Computed values

CeAg3Br8 (R-3m, rhombohedral) by r²SCAN+rVV10 => ⟨V_Bader⟩(Ag) 18.8 Å³, ⟨V_Bader⟩(Ce) 18.7 Å³, ⟨V_Bader⟩(Br) 33.8 Å³
Sc2NbCo9 (R-3m, rhombohedral) by r²SCAN => density ρ 7.63 g/cm^3
GaSbS3 (Pnma, orthorhombic) by r²SCAN+rVV10 => principal EFG component V_zz at the Ga site -8.47 ×10²¹ V/m², EFG asymmetry (Ga) 0.63, Ga NQCC (absolute value) 35.0 MHz, highest ν_NQR(Ga) 18.6 MHz, principal EFG component V_zz at the Sb site -24.9 ×10²¹ V/m², EFG asymmetry (Sb) 0.09
GdIn (Pmmm) by r²SCAN => net spin moment 0.00 μB/atom
SrMg30CrO32 (P4/mmm, tetragonal) by r²SCAN+U => density-of-states mass of conduction electrons 0.26 m_e, N_C (300 K) 3.3e+18 cm^-3, energy separation to the next conduction band of the same spin 0.67 eV, separation between the spin-up and spin-down conduction band minima 0.12 eV, effective mass of holes 43 m_e, m_h* (DOS) 8.0 m_e
Mo2RhPt5 (Amm2, orthorhombic) by r²SCAN => ⟨V_Bader⟩(Mo) 12.2 Å³, ⟨V_Bader⟩(Rh) 14.4 Å³, ⟨V_Bader⟩(Pt) 16.3 Å³
KAl2Br7 (P21/c, monoclinic) by r²SCAN+rVV10 => principal EFG component V_zz at the K site 0.90 ×10²¹ V/m², EFG asymmetry (K) 0.99, K NQCC (absolute value) 1.30 MHz, highest ν_NQR(K) 0.752 MHz
KHgNbBr6 (P-31c) by r²SCAN+rVV10 => ⟨V_Bader⟩(K) 23.0 Å³, ⟨V_Bader⟩(Hg) 38.9 Å³, ⟨V_Bader⟩(Nb) 12.4 Å³, ⟨V_Bader⟩(Br) 38.6 Å³